DFT results

compound & space group & functional & result \\
\hline
LaTiAsO₂ & Cmcm & HSE06 hybrid DFT & calculated band gap 0.00 eV \\
HfCrAl & Imma & r2SCAN meta-GGA & field gradient Vzz (Hf) 2.52 ×10²¹ V/m²; field gradient's asymmetry (Hf) 0.70; quadrupole coupling size (Hf) 205 MHz; highest NQR line (Hf) 41.7 MHz; field gradient Vzz (Cr) 1.66 ×10²¹ V/m²; field gradient's asymmetry (Cr) 0.10 \\